tetragonal Ga4NSb3 (space group No. 115) by MACE-MPA-0 (machine-learned potential) (remark: doubtful: it relaxed to a cell whose proportions differ from the given one's by over 8%) → volume 24.1 Å³/atom
Si7C6Ge (space group Cm), at 2 GPa by r²SCAN → d_max from Si to its first coordination shell 2.292 Å, volume change -2.446 %
tetragonal CaNi2As2 (space group No. 139) by PBEsol → c-axis resistivity scaling figure of merit (ρ_0λ) 8.893 10⁻¹⁶ Ω m²
SrNbO3 (space group Imma) by AM05 (remark: doubtful: it includes the strain energy of another functional's geometry) → ΔH_f -2.83 eV atom⁻¹
tetragonal Al4P2AsSb (space group No. 111), -3.6% uniaxial strain parallel to [110] by r²SCAN → ΔE vs. the undeformed cell 11.80 meV/atom, stress along the uniaxial loading direction (positive for tension) -4.566 GPa
Au2BiGaO4 (space group P-3m1) by MACE-MPA-0 (machine-learned potential) → incompressibility 97 GPa
tetragonal RhCuAl4 (space group No. 123) by PBEsol → ΔH_f -0.36 eV atom⁻¹
LiScTe2 (space group R-3m) by PET-OMat-S (machine-learned potential) (remark: without LO-TO splitting) → highest phonon wavenumber at q = 0 (without LO–TO splitting) 258 cm^-1
monoclinic HfGeSiO6 (space group No. 3) by HSE06 → calculated smallest direct gap 6.069 eV
2H-aluminum nitride by LDA → ρ_calc 3.313 g cm⁻³, average nearest-neighbor distance 1.880 Å, lattice parameter a 3.095 Å, c 4.953 Å, mean bond length between the N site and its 4 nearest neighbours 1.883 Å; vs measured: density = 3.23 g/cm³ (typical polycrystalline ceramic), a = 3.112 Å (wurtzite)
Dy2IrNi (space group Fm-3m) by PBEsol → volume 18.6 Å³/atom
SnSi3O8 (space group C2) by rigid-ion Morse (force field) → polycrystalline shear modulus in the Voigt-Reuss-Hill approximation 21.71 GPa, isotropic Young's modulus in the Voigt–Reuss–Hill (VRH) scheme 37.75 GPa